* trigonal GeBiSb3Te7 (space group P3m1, trigonal): DFT-LDA calculated occupied-unoccupied gap 0.176 eV
* tetragonal ordered Ge2.5Si0.5N4 (space group I-4, tetragonal), neutral Ge vacancy (site 1 of 2), 28-atom cell: r2SCAN meta-GGA calculated max. energy gap near E_F 1.155 eV, calculated occupied-unoccupied gap 0.545 eV
* tetragonal B2SbAs (space group P-4m2, tetragonal), neutral As-on-B antisite defect, 32-atom cell: HSE06 hybrid DFT calculated occupied-unoccupied gap 0.325 eV
* orthorhombic CoFeB2 (100) (space group Pmn2_1, orthorhombic), 9.0 Å film: r2SCAN meta-GGA (remark: doubtful) work function Φ 4.98 eV
* hexagonal ZnNa6Se3S (space group P6_3mc, hexagonal): r2SCAN meta-GGA calculated density 3.040 g/cm³, mean NN distance 2.648 angstrom, a 9.217 angstrom, unit-cell edge length c 7.013 angstrom, avg. NN distance (Se) 2.480 angstrom, avg. NN distance (S) 2.354 angstrom
* monoclinic SnBaS2 (010) (space group P2_1/c, monoclinic), 12.0 Å film: DFT (PBEsol) ionization potential (IP) 3.78 eV
* orthorhombic W3Nb2 (space group Fmmm, orthorhombic): DFT (PBE) volume per atom 16.8 Å3/atom
* trigonal AlNbTiC (10-10) (space group P-3m1, trigonal), 13.3 Å film: DFT (PBEsol) density of states N(E) averaged over approximately E_F ± 0.2 eV 0.563 states/eV per atom
* O'3-NiNaO2 (space group C2/m, monoclinic): HSE03 calculated bandgap energy 1.58 eV
* hexagonal PbCdMg10 (10-10) (space group P-62m, hexagonal), 4.8 Å film: DFT-LDA (remark: doubtful: it includes the strain energy of another functional's geometry) specific surface energy 0.92 J/m²
* trigonal CrTi2N3 (10-10) (space group P-3m1, trigonal), 5.1 Å film: DFT-LDA work function Φ 3.62 eV
* monoclinic ZrHf2Se4Te2 (space group C2/m, monoclinic): r2SCAN+rVV10 density of states N(E) averaged over approximately E_F ± 0.2 eV 0.096 states/eV per atom
* trigonal ordered HfSe0.5Te1.5 (space group P3m1, trigonal): PBE+D3(BJ) a 3.792 angstrom, unit-cell edge length c 13.43 angstrom
* Pd2Co3, thin film exposing the (001) face, about 8 Å thick ({210} on the underlying cubic axes), with Cu for the outermost Pd: LDA (VWN) magnetization M 1.10 μ_B/atom
* NbW (space group Cmmm), (100) surface, 6.5 Å film: DFT (PBE) work function Φ 3.85 eV
* trigonal InBSbAs (space group P3m1, trigonal), neutral As-on-Sb antisite defect, 36-atom cell: DFT (PBE) density of states N(E) averaged over approximately E_F ± 0.4 eV 0.103 states/eV per atom